DFT results

amorphous In-Zn-O with In:Zn = 1:5, O atom (bonded to 1 In and 3 Zn; 3.46 Å from the defect) at interstitial H (charge +1; as a hydroxyl; nearest metals Zn at 2.5 Å, Zn at 2.5 Å, Zn at 2.6 Å, Zn at 2.7 Å and Zn at 2.8 Å) by HSE06 on r²SCAN geometries (remark: such values missed their lab check; a learned potential made the glass; includes a lasting rearrangement of the glass) → ¹⁷O NMR quadrupolar coupling parameter C_Q 4.34 MHz
a-InGaZnO (In:Ga:Zn = 5:1:6), O atom (bonded to 1 In, 1 Ga and 2 Zn; 3.57 Å from the defect) at an O vacancy (charge 0; the missing O was bonded to 2 In and 2 Zn; nearest metals Zn at 1.7 Å, In at 1.8 Å, In at 2.0 Å, Zn at 2.4 Å and Zn at 3.1 Å) by LAK on r²SCAN geometries (remark: such values missed their lab check; a learned potential made the glass) → ¹⁷O NMR quadrupolar coupling parameter C_Q -2.11 MHz
amorphous Ga-Zn-O with Ga:Zn = 1:5, O atom (bonded to 2 Ga and 1 Zn; 3.46 Å from the defect) at interstitial H (charge +1; as a hydroxyl; nearest metals Zn at 2.4 Å, Zn at 2.6 Å, Zn at 2.6 Å, Zn at 3.0 Å and Ga at 3.0 Å) by HSE06 on r²SCAN geometries (remark: such values missed their lab check; a learned potential made the glass) → ¹⁷O NMR quadrupolar coupling parameter C_Q 5.39 MHz
a-InGaZnO (In:Ga:Zn = 4:2:3), O atom (neighbours Ga at 1.82 Å (which has 4 O), Zn at 2.06 Å (4 O), Zn at 2.06 Å (4 O), In at 2.33 Å (5 O); 3.4 Å from the defect) at an O vacancy holding one H (charge +1; as H on metal; the missing O was bonded to 3 In; nearest metals In at 2.0 Å, In at 2.5 Å, Zn at 2.8 Å, In at 2.9 Å and In at 3.3 Å) by HSE06 on r²SCAN geometries (remark: such values missed their lab check; a learned potential made the glass) → ¹⁷O NMR quadrupolar coupling parameter C_Q -3.00 MHz, quadrupolar asymmetry 0.81
amorphous Ga<sub>2</sub>O<sub>3</sub>, O atom (bonded to 3 Ga; 2.47 Å from the defect) at an O vacancy (charge +2; the missing O was bonded to 3 Ga; nearest metals Ga at 1.8 Å, Ga at 2.2 Å, Ga at 2.4 Å, Ga at 2.4 Å and Ga at 3.2 Å) by DFT (r2SCAN) (remark: such values missed their lab check; a learned potential made the glass; includes a lasting rearrangement of the glass) → ¹⁷O NMR quadrupolar coupling parameter C_Q 5.51 MHz, quadrupolar asymmetry 0.51
amorphous In-Ga-Zn oxide (In:Ga:Zn = 4:1:1), O atom (of a hydroxyl; neighbours Zn at 2.05 Å (which has 4 O), In at 2.16 Å (6 O), In at 2.16 Å (6 O); H at 1.015 Å; 1.01 Å from the defect) at interstitial H (charge +1; as a hydroxyl; nearest metals Zn at 2.2 Å, Zn at 2.3 Å, In at 2.7 Å, In at 2.7 Å and In at 2.8 Å) by LAK on r²SCAN geometries (remark: such values missed their lab check; a learned potential made the glass; includes a lasting rearrangement of the glass) → ¹⁷O NMR quadrupolar coupling parameter C_Q -4.08 MHz, quadrupolar asymmetry 0.24
amorphous InGaZnO4 (cooled at 270 K/ps), O atom (bonded to 2 In and 1 Ga; 3.96 Å from the defect) at interstitial H (charge -1; as H on metal; nearest metals In at 1.8 Å, Zn at 2.0 Å, Zn at 2.5 Å, Ga at 3.2 Å and Zn at 3.2 Å) by DFT (r2SCAN) (remark: such values missed their lab check; a learned potential made the glass; usually not the lowest form at this charge; includes a lasting rearrangement of the glass) → ¹⁷O NMR quadrupolar coupling parameter C_Q 5.58 MHz, quadrupolar asymmetry 0.51
a-InGaZnO (In:Ga:Zn = 5:1:3), O atom (bonded to 2 In and 2 Zn; 3.13 Å from the defect) at an O vacancy holding one H (charge -1; as H on metal; the missing O was bonded to 1 Ga and 2 Zn; nearest metals Zn at 2.0 Å, Zn at 2.0 Å, Ga at 2.1 Å, In at 2.6 Å and Ga at 3.3 Å) by DFT (r2SCAN) (remark: such values missed their lab check; a learned potential made the glass; metals trap two of the electrons, and in HSE06 such forms are almost never as stable as charge +1; the sign means little, as η is near 1) → ¹⁷O NMR quadrupolar coupling parameter C_Q -3.60 MHz, quadrupolar asymmetry 0.94
amorphous In-Zn-O with In:Zn = 1:2, O atom (bonded to 2 In and 2 Zn; 3.76 Å from the defect) at interstitial H (charge -1; as a hydroxyl; nearest metals Zn at 2.5 Å, Zn at 2.5 Å, In at 2.5 Å, Zn at 2.6 Å and Zn at 2.8 Å) by HSE06 on r²SCAN geometries (remark: such values missed their lab check; a learned potential made the glass; metals trap two of the electrons, and in HSE06 such forms are almost never as stable as charge +1) → ¹⁷O NMR quadrupolar coupling parameter C_Q 2.90 MHz
amorphous In-Ga-Zn oxide (In:Ga:Zn = 1:1:4), O atom (bonded to 1 In, 1 Ga and 1 Zn; 3.15 Å from the defect) at interstitial H (charge -1; as a hydroxyl; nearest metals Ga at 2.4 Å, Zn at 2.5 Å, Zn at 2.6 Å, Ga at 2.8 Å and Ga at 3.0 Å) by LAK on r²SCAN geometries (remark: such values missed their lab check; a learned potential made the glass; it may ionize in a larger cell; metals trap two of the electrons, and in HSE06 such forms are almost never as stable as charge +1) → ¹⁷O NMR quadrupolar coupling parameter C_Q 4.85 MHz
a-InGaZnO (In:Ga:Zn = 1:1:2), O atom (bonded to 3 In and 1 Zn; to 2 In and 2 Zn without the defect; 3.59 Å from the defect) at an O vacancy (charge +2; the missing O was bonded to 3 In and 1 Zn; nearest metals In at 2.1 Å, In at 2.2 Å, Zn at 2.4 Å, In at 2.8 Å and Zn at 3.5 Å) by LAK on r²SCAN geometries (remark: such values missed their lab check; a learned potential made the glass; includes a lasting rearrangement of the glass) → ¹⁷O NMR quadrupolar coupling parameter C_Q 2.03 MHz
a-InGaZnO (In:Ga:Zn = 2:1:1), O atom (bonded to 2 In, 1 Ga and 1 Zn; 2.83 Å from the defect) at interstitial H (charge -1; as H on metal; nearest metals Zn at 1.6 Å, In at 1.8 Å, In at 3.2 Å, In at 3.4 Å and Ga at 3.5 Å) by DFT (r2SCAN) (remark: such values missed their lab check; a learned potential made the glass; usually not the lowest form at this charge; includes a lasting rearrangement of the glass; the sign means little, as η is near 1) → ¹⁷O NMR quadrupolar coupling parameter C_Q -2.98 MHz, quadrupolar asymmetry 0.99